Simulation summary

r²SCAN gives Al4As3Sb in R3m (remark: without LO-TO splitting) a top optical phonon of 382 cm-1.
MACE-MPA-0 (machine-learned potential) predicts that GaNiLa in P-6m2 (remark: without LO-TO splitting) has a top optical phonon of 160 cm-1.